Calculated properties

| formula | case | method | remark | result |
|---|---|---|---|---|
| Cu replacing Al at the Σ9 (221) symmetric tilt boundary about [1$\bar{1}$0] in CsCl-type RuAl | one solute per 0.80 nm² of boundary area | r2SCAN meta-GGA | not checked against measurements | ΔW$_{sep}$ per solute atom (Rice-Wang), solute at the most stable site of either fracture surface, negative for embrittlement -0.26 eV; segregation-induced change in ideal work of fracture per unit area, solute at its most stable site on either fracture surface -0.05 J m⁻²; solute segregation energy to the free surface of RuAl, substitutional bulk reference, most favourable site on either fracture surface (negative favours segregation) -0.63 eV |
| the gas-phase reaction SiMe2(NMe2)2 + NH3 → SiMe2(NH2)(NMe2) + HNMe2 | - | CCSD(T)//PBE0-D3(BJ) | not checked against measurements; the barrier from the reactants' complex may be much higher | enthalpy of activation at 298 K (one step, relative to separated reactants) 135.2 kJ/mol |